Computed values

At the LDA level, chalcopyrite As2CdSi (space group I-42d, tetragonal) shows a calculated minimum direct band gap of 0.409 eV. When it is measured, the band gap is 1.6 eV.